Computed values

r²SCAN predicts that TlBe2(BO3)F2 (space group R32, rhombohedral) has a net magnetization of 0.00 μB/atom. r²SCAN gives Zr2Ni3Pt3 (space group P-6m2, hexagonal) a r2SCAN resistivity of a square wire of width 8 nm at 300 K of 37.0 micro-ohm cm. r²SCAN+rVV10 predicts that dibismuth tritelluride (space group Immm, orthorhombic) has a net magnetization of 0.00 μB/atom. at 532 nm, r²SCAN carried to HSE06's gap by Miller's rule predicts that 3R-boron nitride (wavelength: 532) has a largest effective nonlinear optical coefficient d_eff under phase matching at 532 nm of 11.70 pm/V, a phase-matched figure of merit d_eff²/n³ at 532 nm of 15.45 pm²/V², a powder d_eff (λ = 532 nm) of 12.65 pm/V and a max. d_SHG (all polarizations parallel, λ = 532 nm) of 18.29 pm/V. r²SCAN+rVV10 gives Mn5Se4S (space group R-3m, rhombohedral) a net magnetization of 0.00 μB/atom. r²SCAN+rVV10 predicts that K2NaBAs2 (space group Immm, orthorhombic) has a volumetric mass density of 2.49 g/cc and a cohesive energy of the solid of 3.00 eV atom⁻¹. r²SCAN+rVV10 predicts that K2PdTe2 (space group Immm, orthorhombic) has a static relative permittivity of 10.2. r²SCAN gives Li3Pt3BeB (space group P-6, hexagonal) a bulk resistivity at room temperature of 21.2 micro-ohm cm. HSE06 gives lithium scandium oxide (space group I41/amd, tetragonal) a calculated band gap of 5.76 eV. r²SCAN predicts that Tl2CuScCl6 (space group Fm-3m, cubic) has a V/N of 24.8 Å³ per atom. r²SCAN gives PtSnTe (space group Pca21, orthorhombic) a V/N of 23.4 Å³ per atom. r²SCAN predicts that CaBi2O4 (space group I4/mmm, tetragonal) has a V/N of 17.2 Å³ per atom. r²SCAN+D4 predicts that Ti(SCN)2Cl2 (space group P21/c, monoclinic) has a lowest optic-mode frequency ω_opt,min of 38 1/cm, a top of the phonon spectrum at Γ with the LO–TO correction applied of 2169 1/cm, a summed width of the hyperbolic frequency windows of 295 1/cm and a frequency of the softest polar mode of 61 1/cm. r²SCAN+rVV10 predicts that Rb4Ga4SiBr12 (space group R3) has a volumetric mass density of 3.59 g/cc and a cohesive energy of the solid of 3.07 eV atom⁻¹. r²SCAN, for the best-conducting or the mean polarisation gives SrPo6Te2 (space group P4/nmm, tetragonal) a lowest plasmon energy (best-conducting or mean polarization) of 4.79 eV. optB86b-vdW predicts that NaPa3O8 (space group C2/m, monoclinic) has a ΔHf of -3.62 eV atom⁻¹. r²SCAN predicts that Li6Zr4S11 (space group C2/m, monoclinic) has a ΔHf of -1.72 eV atom⁻¹. r²SCAN predicts that Y4NiCu3Si4 (space group Pm, monoclinic) has a solar absorptance of a flat surface of 51 %, a localised surface plasmon Q factor (−ε1/ε2) for 633 nm light of 0.00, a reflectivity at 633 nm of 51 %, a difference in reflectivity between polarization directions at a wavelength of 633 nm of 9 points and a ratio of the second-largest to the largest principal plasma energy of 0.92. r²SCAN, for the best-conducting or the mean polarisation gives Zr3CdC (space group Pm-3m, cubic) a ħω at interband Im ε = 1 (best-conducting or mean polarization) of 0.77 eV and a lowest plasmon energy (best-conducting or mean polarization) of 0.72 eV. r²SCAN+rVV10 gives InSn2Br5 (space group I4/mcm, tetragonal) a volumetric mass density of 5.12 g/cc, an E_compound − E_competing phases of 0 meV atom⁻¹ and a cohesive energy of the solid of 2.94 eV atom⁻¹. HSE06 gives NaBaTeCl (space group P4/nmm, tetragonal) a calculated band gap of 3.55 eV. HSE06 gives GaAlP2 (space group P-4m2) a net magnetization of 0.00 μB/atom. r²SCAN+rVV10 gives NaScO2 (space group Cmme) a volumetric mass density of 3.68 g/cc, an E_compound − E_competing phases of 23 meV atom⁻¹ and a cohesive energy of the solid of 5.90 eV atom⁻¹. r²SCAN gives Sr2GaSbO6 (space group I4/m) a highest zone-centre vibrational wavenumber excluding the longitudinal-optical (LO) shift of 784 1/cm, a strength of the most intense infrared absorption line normalised to the summed strength of all lines of 23 %, an IIR of the most intense line of 1780 km/mol per formula unit and a total IR intensity per unit volume of 62.19 km/mol per Å³.